Compound, Case, Method, Remark, Quadrupole coupling C_Q of ¹¹⁵In [MHz]
amorphous indium zinc oxide with an atomic In:Zn ratio of 1:1, "In atom (bonded to 4 O at 2.03 to 2.13 Å), quenched, defect-free, sample ID 6", LAK on r²SCAN geometries, "such values missed their lab check, which had only other elements; a learned potential made the glass", -315